Computed values

Formula  Symmetry  Case  lab value  Theory  Remark  Result
NbAl  P2$_{1}$/m, #11  -  -  r2SCAN  without LO-TO splitting  highest optical phonon frequency at Γ 349 cm⁻¹
Cu$_{4}$Sn  I4/m, #87  ε$_{biax}$ = -1.6% in the (001) plane  -  r2SCAN  -  calculated E$_{g}$ 0.0 eV
NaGaSe$_{2}$  I-42d, #122  -  -  TASK  -  directionally averaged hole effective mass (harmonic mean) 0.697 m₀
WMoS$_{4}$  R3m, #160  -  -  rVV10  -  frequency of the lowest Γ-point optical mode (negative values denote imaginary frequencies) 27.46 cm⁻¹
GaAs  -  -  band gap 1.43 eV (zincblende)  r2SCANh  -  calculated E$_{g}$ 1.6 eV
CaSrNF  R3m, #160  -  -  HSE06  -  formation energy -1.9 eV/atom
CrPt5  P4/mmm  -  -  MACE-MPA-0 (machine-learned potential)  -  frequency of the lowest Γ-point optical mode (negative values denote imaginary frequencies) 49.10 cm⁻¹
Ru$_{5}$Si  Cmmm, #65  -  -  r2SCAN  -  frequency of the lowest Γ-point optical mode (negative values denote imaginary frequencies) 65.02 cm⁻¹
ScPt6In  P4/mmm  -  -  HSE06  -  formation energy -0.9 eV/atom
SrPdAg$_{4}$  P-6m2, #187  -3% (10-10) biaxial strain, out-of-plane dimension fixed  -  HSE06  -  calculated E$_{g}$ 0.0 eV
Cs3RbNi2O4  Amm2  -  -  r2SCAN  -  highest zone-center phonon frequency of the computed cell 847.7 cm⁻¹; largest local spin magnetic moment μ$_{spin}$ 1.314 Bohr magnetons; enthalpy of mixing ΔH$_{mix}$ from the I4/mmm end members Cs$_{2}$NiO$_{2}$ and Rb$_{2}$NiO$_{2}$ 7.065 meV/atom
BaSrAuZn  R3m  -  -  HSE12+SOC  -  V/N 38 Å³ per atom
BeHg$_{2}$Te$_{3}$  Cmc2$_{1}$, #36  -  -  HISS  -  calculated E$_{g}$ 1.6 eV
Hf$_{3}$ZrGe$_{4}$Sb$_{4}$  I4mm, #107  under 3 GPa  -  HISS  -  calculated E$_{g}$ 0.0 eV
SnSiGe$_{2}$  Pmm2, #25  uniaxial [100] strain of -2.4%, laterally clamped  -  WC  -  calculated E$_{g}$ 0.0 eV
ScNi$_{4}$Cu  F-43m, #216  -  -  r2SCAN  -  cell parameter a 6.645 Å; ρ$_{calc}$ 7.771 g cm⁻³; ⟨d$_{NN}$⟩ 2.475 Å
CuInSn  Ima2, #46  -  -  HSE06  -  V/N 20 Å³ per atom
Cs$_{3}$RbNa$_{2}$As$_{2}$  P3m1, #156  -  -  HSE06  -  calculated direct band gap 0.759 eV
CdRuPdIn  F-43m, #216  in the MgRuPdIn lattice  -  r2SCAN  -  frequency of the lowest Γ-point optical mode (negative values denote imaginary frequencies) 161.7 cm⁻¹
CsRbO$_{2}$  C222$_{1}$, #20  -  -  r2SCAN+D3(BJ)-ATM  -  calculated E$_{g}$ 2.4 eV
EuFeGe$_{3}$  I4mm, #107  -  -  HSE06  -  calculated E$_{g}$ 0.0 eV
LaH2I  P-3m1  -  -  rVV10  doubtful: two programs disagree under rVV10  directionally averaged hole effective mass (harmonic mean) 2.720 m₀
TiVI$_{6}$  P-31m, #162  in the ZrVI$_{6}$ lattice  -  r2SCAN  -  net magnetic moment μ 0.4 μB/atom
ScHfO$_{2}$  P6$_{3}$/mmc, #194  -  -  LDA  -  density of states within about 0.2 eV of the Fermi energy 0.369 states/eV per atom